Simulation summary

At the DD-r2SCAN level, interstitial W in monoclinic HfO2 (total spin moment of 1 μB in the +5 charge state and 0 μB in the +4 charge state) (remark: the spin is unsure; an unsure charge correction; the host also self-traps holes; such values missed their lab check) shows a vertical emission energy for radiative capture of a hole by the defect in charge state +4 of 1.46 eV and a vertical optical ionization energy, hole to the valence band, initial charge state +5 of 3.20 eV.
According to r2SCAN, an O atom (neighbours Ga at 1.80 Å (which has 4 O), Ga at 1.94 Å (5 O), Ga at 1.97 Å (3 O); 2.9 Å from the defect) at an O vacancy with one H 3.0 Å away (charge 0; as H on metal; the missing O was bonded to 2 Ga and 2 Zn; the metals nearest to the vacant site are Ga at 1.9 Å, Zn at 2.1 Å, Ga at 2.1 Å, Zn at 3.2 Å and Ga at 3.2 Å) in amorphous Ga-Zn oxide (Ga:Zn = 2:1) (remark: not checked against measurements; a learned potential made the glass; this form is never the stable one in HSE06) has a ¹⁷O a_iso of -33.3 MHz, a smallest-magnitude ¹⁷O A-tensor principal component of -23.4 MHz, a principal value of A(¹⁷O) with the second-largest magnitude of -23.5 MHz and a ¹⁷O hyperfine tensor eigenvalue of greatest magnitude of -53.1 MHz.
At the HSE06 level, interstitial Cu in rhombohedral AlLaO3 (R-3c) (remark: a lower state may be missing; less sure for a partly filled d or f shell; r2SCAN misplaces the host's 4f levels; the host's gap may be too narrow; a less sure level; this method missed its lab check) shows a transition level ε(+1/0) measured from the VBM of 5.11 eV and a transition level ε(+1/0) measured down from the CBM of 0.37 eV.
According to DD-PBE0 on HSE06 geometries, a vacant O site next to F incorporated on the O sublattice in HfSiO4 (I41/amd) (charge -2, spin 1/2, about Cs symmetry, nucleus: Si with 2 O at 1.75 Å and 1 Hf at 2.51 Å, 2.51 Å from the atom with the most spin) has a net unpaired spin inside the atomic Voronoi polyhedron of 0.235 electrons.
At the r2SCAN level, interfacial Zn at coincident Ru(0001)/w-AlN(000-1) (N-terminated) (one impurity atom per 0.76 nm², near-coincidence match of 4:3 surface cells, in-plane rotation 30°, misfit accommodated by straining AlN 0.5% and 0.5%) (remark: not checked against measurements; an idealized interface, with no sites tried inside the AlN) shows a ΔE_seg (free surface) for a solute moving from a bulk Ru substitutional site onto the Ru fracture surface, negative if bound of -1.36 eV.
At the PBEsol on HSE06 geometries level, interstitial Na next to Mg incorporated on the Si sublattice in quartz (SiO2) (P3221) (charge 0, spin 1/2, about C1 symmetry, nucleus: Mg with 4 O at 1.82 to 1.97 Å, part of the defect, 1.97 Å from the atom with the most spin) shows a net unpaired spin inside the atomic Voronoi polyhedron of -0.006 electrons.
According to r2SCAN, GaN (space group P63mc) with 1.39% Sc occupancy of the Ga sites (6.1×10²⁰ Sc atoms per cm³) (periodic charge-neutral doping, pristine r2SCAN lattice constants) (remark: not checked against measurements) has a mean linear eigenstrain of the cell of 0.116 %, a c-axis lattice strain upon cell relaxation of 0.064 %, an eigenstrain perpendicular to the c axis of 0.142 %, a (Δa/a)/N_dopant of 1.90 Å^3 and a calculated strain-only band gap change ΔE_g on doping of -0.021 eV.
According to DD-r2SCAN, Li incorporated on the Be sublattice in alpha-BeO (total spin moment of 1 μB in the 0 charge state and 0 μB in the -1 charge state) (remark: from an extrapolated curve; such barriers missed their lab check, and real ones can be far lower) has a classical barrier for hole capture at charge state -1 (configuration-coordinate diagram) of 0.09 eV.
According to PBEsol on r2SCAN+rVV10 geometries, an orthorhombic (Pca2_1) Hf0.5Zr0.5O2(001) ferroelectric capacitor with Ta-terminated TaN(111) electrodes at zero bias (8 cation planes thick, ordered alloy, rock-salt TaN strained to fit the film, abrupt single-domain model, polarization counted from cubic fluorite, with 1 O added for each outermost cation at its top interface, polarized toward the top interface) (remark: not checked against measurements; an electrode reconstructed; an electrode reconstructed in the reference capacitor; includes any change in the interface's reconstruction) has an energy of the oxidized interface relative to the stoichiometric one (uncorrected, referenced to O2 at 0 K) of -4.47 eV per O added.
At the HISS level, the C self-interstitial next to S incorporated on the C sublattice in 4H-SiC (h configuration on the C sublattice, M(q = 0) = 0 μ_B, M(q = -1) = 1 μ_B) (remark: it has rearranged away from the named sites) shows a configuration-coordinate difference ΔQ between the q = 0 and q = -1 equilibrium geometries of 1.13 amu^½ Å and a peak atomic displacement for the 0/-1 charge-state pair of 0.14 Å.
According to binary-encounter-Bethe (BEB) theory on G0W0 levels//ωB97X-D3(BJ), gaseous PtCl3 (name: platinum trichloride) (remark: not checked against measurements) has a maximum total electron ionization cross section σ_max of 16.2 Å² and an electron ionization (EI) cross-section peak energy of 72 eV.
At the PBEsol on HSE06 geometries level, Ti incorporated on the Hf sublattice next to F incorporated on the O sublattice in ordered Hf0.5Zr0.5O2 (Pc) (polar orthorhombic phase, Hf and Zr in alternate (001) planes, charge 0, spin 1/2, on the O site with 2 Hf and 1 Zr at a mean 2.11 Å, about C1 symmetry, nucleus: Zr with 7 O at 2.04 to 2.25 Å, 3.35 Å from the atom with the most spin) (remark: hardly checked against measurements for such a metal; the isotropic part lacks core polarization) shows an axial hyperfine parameter b of ⁹¹Zr (defined by A∥ = a + 2b) of -0.04 MHz.
According to rev-vdW-DF2, Zr_Co in CoSi(100) (Co/Si-terminated, site depth 3.0 Å) (remark: this method missed its lab check on pure metals; the clean slab may be magnetic) has a Zr-on-Co substitutional formation energy E_form with chemical potentials from the elemental solids (Co ferromagnetic) of 1.65 eV.
According to r2SCAN on r2SCAN+rVV10 geometries, an F atom (in ClF, which has no bond to the surface; bonded to Cl; accepting an H bond from O) of reacted ClF3 (split into ClF (with no bond to the surface) and 2 × F (on Ge)) on (OH + H)/Ge(100)-(2×1) (one pair per dimer, all OH on one side of the row) (surface coverage 0.78 nm⁻²) (remark: other products may be lower; less sure, as electrons probably drifted into a level that the hole pulls down; a charge-transfer final state, so the main line may lie higher) has a final-state Bader charge of F, including the core-hole charge of 0.07 e and a Bader electrons gained by the adsorbate upon core-hole creation (overestimates the charge transfer) of 0.65.
At the HSE06-D3(BJ)//r2SCAN+rVV10 with a ωB97M-V cluster correction level, the reaction AsH2C(CH3)3(g) → AsHC(CH3)3* + H* (dissociative adsorption; AsHC(CH3)3 goes to the Ge atom and H to the Sn atom) at the two atoms of one dimer (bare Ge and bare Sn) on otherwise H-terminated Ge(001)-(2×1) (periodic surface cell, 2.56 nm²) (remark: r2SCAN+rVV10 missed its lab check on barriers) shows a ΔE‡ (from the adsorbed state) of 1.23 eV, a saddle-point energy relative to the separated reactants of -0.17 eV and a reverse activation energy of 1.62 eV.
At the PBEsol level, the band of the O-H stretch of hydrogen-bonded OH bonded to two Al and Ru (the lower in wavenumber of 2 such; one mode per cell) at the reacting site after the step O-H* + Ru(EtCp)2 → O-Ru(EtCp)* + EtCpH on hydroxylated α-Al2O3(0001), with 15.3 bridging OH per nm² (1.4 nm² cell) (remark: not checked against measurements; the product may have lower forms) shows an I_IR per cell (E ⊥ surface) of 11 km/mol.
At the r2SCAN level, MoP (P-6m2) (WC-type structure, in tension along [0001], other stresses relaxed) (remark: not checked against measurements; approximate; only a few wavevectors were tested) shows a true stress at the onset of the first instability (soft phonon mode) of 37.1 GPa and a tensile ε_eng at instability onset of 15.3 %.
According to HISS + transition-state theory with r2SCAN prefactors, F interstitial in amorphous In-Ga-O (In:Ga = 1:2) (averaged across sites) (remark: a learned potential made the glass; not checked against measurements; a lower hop is often missed; one hop doesn't show how mobile it is) has a log₁₀(k/s⁻¹) for the lowest-barrier F hop to another site, q = -1, 100 °C of -2.6, a log₁₀(k/s⁻¹) for the lowest-barrier F hop to another site, q = -1, 250 °C of 1.9 and a log₁₀(k/s⁻¹) for the lowest-barrier F hop to another site, q = -1, 400 °C of 4.3.
At the ωB97M-V/SMD//B3LYP-D4 level, the first transition state in the aqueous cleavage of the Si-O bond of Si(OH)2F-OH by acid hydrolysis with H3O⁺ (3 further explicit waters, etchant at 1 mol/L, associative path; at this point: Si-O forms) shows a bond order (Wiberg) of the Si–O linkage to the departing fragment of 0.72, a central Si atomic charge (IAO) of 1.97 e, a charge of the departing O atom in the intrinsic atomic orbital basis of -0.88 e and a Wiberg index for the partially formed Si-O bond of 0.21.
According to HSE06, Fe incorporated on the Ge sublattice in rutile GeO2 (P42/mnm) (charge -1, spin 5/2, about D2h symmetry, nucleus: O with 3 Ge at 1.87 to 1.89 Å, 4.37 Å from the atom with the most spin, mean of 2 alike) has an integrated p spin density inside the atomic PAW sphere of 0.004 electrons.
At the rev-vdW-DF2 level, SiH3N(C(CH3)(NCH3))(CH3)(ads) → SiH2N(C(CH3)(NCH3))(CH3)(ads) + H(ads) on ScSi(010) with Sc/Si termination (axes c < a < b) (remark: this method missed its lab check; it probably has a faster way to split) shows a reaction barrier measured from the adsorbed reactant of 0.32 eV and a saddle-point energy with respect to the gaseous reactant of -2.04 eV.
According to binary-encounter-Bethe (BEB) theory on G0W0 levels//ωB97X-D3(BJ), gaseous Mg(vinyl)Cl (name: chloro(vinyl)magnesium) (remark: not checked against measurements) has a total cross section for ionization by electron impact at 12 eV of 0.642 Å², a total cross section for ionization by electron impact at 15 eV of 2.45 Å², a total cross section for ionization by electron impact at 20 eV of 5.32 Å², a total cross section for ionization by electron impact at 30 eV of 8.97 Å², a total cross section for ionization by electron impact at 50 eV of 11.5 Å² and a total cross section for ionization by electron impact at 70 eV of 11.7 Å².
According to B3LYP-D4/C-PCM, the second intermediate in the aqueous cleavage of the Si-O bond of Si(OSiH3)3-OSiH3 (a cluster model of SiO2) by H2F3⁻ (3 further explicit waters, etchant at 1 mol/L, associative path; at this point: adduct) has a d(Si–O) for the bond to the leaving group of 1.861 Å, a d(Si–F) of the new bond of 1.721 Å and an angle subtended at the central atom by the added group and the leaving group of 178 deg.
According to binary-encounter-Bethe (BEB) theory on G0W0 levels//ωB97X-D3(BJ), gaseous NC4H8 (name: the neutral radical of the pyrrolidino ligand) (remark: not checked against measurements) has a total cross section for ionization by electron impact at 10 eV of 0.0490 Å², a total cross section for ionization by electron impact at 12 eV of 0.359 Å², a total cross section for ionization by electron impact at 15 eV of 1.57 Å², a total cross section for ionization by electron impact at 20 eV of 4.34 Å², a total cross section for ionization by electron impact at 30 eV of 8.62 Å² and a total cross section for ionization by electron impact at 50 eV of 12.2 Å².
According to rev-vdW-DF2, SiH4 adsorbate on RhSi(011) in the MnP structure type (axis setting b < a < c), Si-terminated and precovered with 12.6 Si atoms per nm² (cell cross-section 1.58 nm^2) (remark: this method missed its lab check on clean surfaces; the search may have missed a lower arrangement of the layer; it binds differently on the clean surface) has a shift in adsorption energy vs. the clean surface (positive if weaker) of 0.15 eV.
At the PBEsol on r2SCAN geometries level, dissolved Ti in NiSi2 (Fm-3m) (rich limits set by the pure elements or spontaneous vacancies, ignoring other compounds) (remark: the same calculation in r2SCAN missed its lab check; this route is in doubt) shows a Q (V_Ni mechanism, equilibrium, Ni-rich, from the most stable site) of 6.82 eV and an activation energy for Ni-vacancy-mediated diffusion at equilibrium under Si-rich conditions, referenced to the most stable site of 3.75 eV.
According to DD-PBE0 on HSE06 geometries, Ge on Al's site next to a vacancy of N in wurtzite AlN (P63mc) (charge +1, spin 1/2, about Cs symmetry, nucleus: Ge with 3 N at 1.93 Å, part of the defect and with the most spin) has an e²qQ/h of ⁷³Ge of 37.2 MHz and a net unpaired spin inside the atomic Voronoi polyhedron of 0.225 electrons.
At the transition-state theory with Eckart tunneling on ωB97M-V//ωB97X-D3(BJ) level, the gas-phase ligand exchange Mo(allyl)Cp(CO)2 + SiH2Cl2 = MoHCp(CO)2 + SiHCl2CH2CHCH2 (remark: not checked against measurements; part of the path wasn't followed, so the barrier may be higher) shows a log10 k at 100 °C (high-pressure limit, k in cm³ molecule⁻¹ s⁻¹) of -35.1, a log10 k at 200 °C (high-pressure limit, k in cm³ molecule⁻¹ s⁻¹) of -31.0, a log10 k at 300 °C (high-pressure limit, k in cm³ molecule⁻¹ s⁻¹) of -28.3 and a log10 k at 400 °C (high-pressure limit, k in cm³ molecule⁻¹ s⁻¹) of -26.4.
According to DD-PBE0 on HSE06 geometries, Si on Y's site next to Zr on Y's site in cubic Y2O3 (Ia-3) (charge +1, spin 1/2, on the Y site with 6 O at a mean 2.28 Å and the Y site with 6 O at a mean 2.28 Å, about C1 symmetry, nucleus: Si with 4 O at 1.66 to 1.69 Å, part of the defect, 3.84 Å from the atom with the most spin) (remark: this charge is never the stable one) has a net unpaired spin inside the atomic Voronoi polyhedron of 0.005 electrons.
According to r2SCAN, interstitial Sb in amorphous Ir45Ta55 (atom relaxed after insertion at the largest voids, unweighted mean over sites) (remark: a learned potential made the glass) has a Bader charge of Sb at its equilibrium site of -0.21 e, a Bader volume of Sb at rest of 19.2 Å^3, a Sb magnetic moment at the energy minimum of 0 μ_B and a nearest-neighbor distance of Sb in the relaxed structure of 2.58 Å.
According to RPBE//r2SCAN+rVV10, the removal of one surface atom as AuO(g) on Au(111) surface carrying 13.7 adsorbed oxygen atoms per nm², with no termination before adsorption (0.87 nm^2 surface supercell) (remark: not checked against measurements; a rebuilt layer, which a real surface needn't reach; an upper bound) has a ΔE_removal at the most favorable site found, with any ligands drawn from the surface of 3.26 eV.
According to r2SCAN+rVV10, HfCp(NMe2)3 on bare Ni(111) (intact molecule, surface coverage 1.20 nm^-2) (remark: this method missed its lab check; partly dissociated, with a bond stretched by over 18%) has an electronic adsorption energy ΔE_ads, exothermic negative of -2.72 eV.